Computed values

According to DFT-PBEsol, polar orthorhombic (Pca21) Hf0.5Zr0.5O2 with Ca on 6.25% of the cation sites and compensating vacancies on 3.12% of the O sites ((001)-oriented film at +2% biaxial strain, single Hf15Zr15Ca2O62 special quasirandom structure, lowest unconstrained polarization-switching path found for 32 formula units) (remark: not checked against measurements; its saddle is one of uniform reversal) has a polarization reversal barrier of 30.7 meV per formula unit.
According to r²SCAN+rVV10, polar orthorhombic (Pca21) ZrO2 with Sr on 6.25% of the cation sites and Ta on 12.5% of the cation sites (stress-free, one quasi-random Zr26Ta4Sr2O64 cell, uniform polarization reversal through the tetragonal structure) (remark: not checked against measurements; probably an upper bound; the tetragonal structure is distorted) has a polarization reversal barrier of 28.8 meV per formula unit.
According to DFT-PBEsol, wurtzite-structure GaN containing 33.3 at.% calcium and 16.7 at.% niobium relative to total cations (zero stress, one Ga24Ca16Nb8N48 SQS supercell, best unconstrained minimum-energy path found for switching 48 f.u.) (remark: not checked against measurements) has a polarization reversal barrier of 30.9 meV per formula unit.
According to r²SCAN+rVV10, Pca2_1 ZrO2:Sr with 3.12% Sr on the cation sublattice and 1.56% compensating plus 3.12% uncompensated V_O on the O sublattice (unstressed, one Zr31SrO61 SQS, uniform polarization inversion, SA-type oxygen displacement across the cation planes, Pbcm structure on the path) (remark: not checked against measurements) has a polarization reversal barrier of 122.6 meV per formula unit, a ΔE(reversed − initial), same dopant site occupancy of 11.9 meV per formula unit and a P_s = ΔP/2 along the c axis of 64.4 μC cm⁻².
At the HSE06 on r²SCAN+rVV10 geometries level, polar orthorhombic (Pca21) HfO2 with Gd on 6.25% of the cation sites and compensating vacancies on 1.56% of the O sites ((111) film, -1% biaxial strain, Hf30Gd2O63 SQS cell, homogeneous polarization switching with polar and spacer layers interchanged) (remark: not checked against measurements) shows a polarization reversal barrier of 60.2 meV per formula unit.
At the DFT-r2SCAN level, wurtzite-structure GaN containing 8.33 at.% lithium and 16.7 at.% silicon relative to total cations (0 GPa, one Ga36Si8Li4N48 quasirandom supercell, spatially uniform +P to −P switching through P6_3/mmc) (remark: not checked against measurements) shows a polarization reversal barrier of 484.8 meV per formula unit, a ΔE(reversed − initial), same dopant site occupancy of -1.3 meV per formula unit and a P_s = ΔP/2 along the c axis of 138.5 μC cm⁻².
At the DFT-r2SCAN level, polar orthorhombic (Pca21) HfO2 with Y on 6.25% of the cation sites and compensating vacancies on 1.56% of the O sites ((001)-oriented film at -3% biaxial strain, single Hf30Y2O63 special quasirandom structure, lowest unconstrained polarization-switching path found for 32 formula units) (remark: not checked against measurements; the path passes a structure below both polar states) shows a polarization reversal barrier of 25.8 meV per formula unit.
At the r²SCAN+rVV10 level, Pca2₁ Hf0.25Zr0.75O2 with 6.25% Si on the cation sites (unstressed, a single quasi-random Zr23Hf7Si2O64 supercell, uniform P reversal in which polar and spacer layers trade places) (remark: not checked against measurements; a more distorted form of the stress-free polar phase is lower) shows a polarization reversal barrier of 14.4 meV per formula unit, a ΔE(reversed − initial), same dopant site occupancy of -4.0 meV per formula unit and a P_s = ΔP/2 along the c axis of 39.5 μC cm⁻².
According to DFT-r2SCAN, polar orthorhombic (Pca21) Hf0.5Zr0.5O2 with Ba on 3.12% of the cation sites and compensating vacancies on 1.56% of the O sites (-1% biaxially strained (001) film, disorder represented by a single Zr16Hf15BaO63 SQS, concerted polarization flip along the tetragonal pathway) (remark: not checked against measurements) has a polarization reversal barrier of 65.6 meV per formula unit, a ΔE(reversed − initial), same dopant site occupancy of 52.3 meV per formula unit and a P_s = ΔP/2 along the c axis of 48.4 μC cm⁻².
At the r²SCAN+rVV10 level, wurtzite-structure AlN containing 16.7 at.% zinc and 16.7 at.% silicon relative to total cations ((0001)-oriented film at +1% biaxial strain, single Al32Zn8Si8N48 special quasirandom structure, lowest unconstrained polarization-switching path found for 48 formula units) (remark: not checked against measurements) shows a polarization reversal barrier of 91.0 meV per formula unit.
According to r²SCAN+rVV10, polar orthorhombic (Pca21) Hf0.5Zr0.5O2 with Sr on 3.12% of the cation sites and compensating vacancies on 1.56% of the O sites ((111) layer under equibiaxial strain of +1%, one Zr16Hf15SrO63 special quasi-random cell, domain-wall-free switching through Pbcm with oxygen displaced across the cation layers) (remark: not checked against measurements) has a polarization reversal barrier of 151.5 meV per formula unit, a ΔE(reversed − initial), same dopant site occupancy of 0.8 meV per formula unit, a P_s = ΔP/2 along the c axis of 66.7 μC cm⁻² and a spontaneous polarization along the film normal of 38.4 μC cm⁻².
At the DFT-r2SCAN level, polar orthorhombic (Pca21) HfO2 with La on 6.25% of the cation sites and compensating vacancies on 1.56% of the O sites (-2% biaxially strained (001) film, disorder represented by a single Hf30La2O63 SQS, concerted polarization flip along the tetragonal pathway) (remark: not checked against measurements; the tetragonal structure is distorted) shows a polarization reversal barrier of 77.1 meV per formula unit, a ΔE(reversed − initial), same dopant site occupancy of 51.8 meV per formula unit and a P_s = ΔP/2 along the c axis of 51.5 μC cm⁻².